DFT results

## monoclinic Ba2Ga3Zn (Cm, no. 8)
r2SCAN results
absorption cross section per particle volume (C_abs/V) for a small sphere immersed in water, 400 to 700 nm: 11 μm²/μm³
absorption cross section per particle volume (C_abs/V) for a small sphere immersed in water, 700 to 1350 nm: 4.0 μm²/μm³

## tetragonal MnSi2VY (I-4m2, no. 119)
r2SCAN results
absorption cross section per particle volume (C_abs/V) for a small sphere immersed in water, 400 to 700 nm: 13 μm²/μm³
absorption cross section per particle volume (C_abs/V) for a small sphere immersed in water, 700 to 1350 nm: 4.4 μm²/μm³

## tetragonal Cu2MoPd9 (P4/mmm, no. 123)
r2SCAN results
absorption cross section per particle volume (C_abs/V) for a small sphere immersed in water, 400 to 700 nm: 12 μm²/μm³
absorption cross section per particle volume (C_abs/V) for a small sphere immersed in water, 700 to 1350 nm: 3.0 μm²/μm³

## tetragonal CuLa2Ni3Sb4 (P-4m2, no. 115)
r2SCAN results
absorption cross section per particle volume (C_abs/V) for a small sphere immersed in water, 400 to 700 nm: 16 μm²/μm³
absorption cross section per particle volume (C_abs/V) for a small sphere immersed in water, 700 to 1350 nm: 6.8 μm²/μm³

## monoclinic Hf2N3Ti2 (C2/m, no. 12)
r2SCAN results
absorption cross section per particle volume (C_abs/V) for a small sphere immersed in water, 400 to 700 nm: 15 μm²/μm³
absorption cross section per particle volume (C_abs/V) for a small sphere immersed in water, 700 to 1350 nm: 6.4 μm²/μm³

## rhombohedral PS3Se4Y8 (R-3m, no. 166)
r2SCAN results
absorption cross section per particle volume (C_abs/V) for a small sphere immersed in water, 400 to 700 nm: 41 μm²/μm³
absorption cross section per particle volume (C_abs/V) for a small sphere immersed in water, 700 to 1350 nm: 5.8 μm²/μm³

## hexagonal HScSn (P-6m2, no. 187)
r2SCAN results
absorption cross section per particle volume (C_abs/V) for a small sphere immersed in water, 400 to 700 nm: 12 μm²/μm³
absorption cross section per particle volume (C_abs/V) for a small sphere immersed in water, 700 to 1350 nm: 7.1 μm²/μm³

## tetragonal AuBa4Pd (P4/mmm, no. 123)
r2SCAN results
absorption cross section per particle volume (C_abs/V) for a small sphere immersed in water, 400 to 700 nm: 35 μm²/μm³
absorption cross section per particle volume (C_abs/V) for a small sphere immersed in water, 700 to 1350 nm: 7.1 μm²/μm³